Calculated properties

| Compound | Case | Theory | Remark | Energy of the highest point on the proposed path relative to the adsorbed reactant [eV] |
|---|---|---|---|---|
| elementary step Al(CH₃)₂Cl* → Al(CH₃)₂* + Cl* on NiAl(110) (Al/Ni termination) precovered with 7.5 Cl nm⁻² | simulation cell of 0.94 nm² in the surface plane | rev-vdW-DF2 | this method missed its lab check on clean surfaces' barriers; the layer rearranges into a higher form than its reference, and a lower one may exist; an adsorbed state may be short-lived; no saddle was found on the path | 0.86 |
| reaction Al(iPr-amd)(C2H5)* → Al(iPr-amd)* + C2H5* on Al-terminated Ni2Al3(10-11) | iPr-amd: N,N'-diisopropylacetamidinate | RPBE//rev-vdW-DF2 | the barrier may be far too high, as the top wasn't joined to the reactant; no saddle, as the path falls straight to the products | 0.25 |
| elementary step MoF₄* → MoF₃* + F* on the Si-terminated (110) surface of Mo₃Si at a preadsorbed Si coverage of 17.7 nm⁻² | simulation cell of 1.35 nm² in the surface plane | RPBE//rev-vdW-DF2 | the surface itself rearranges; the search may have missed a lower arrangement of the layer; no saddle, as the path falls straight to the products; the top lies below the separated reactants or products | -0.11 |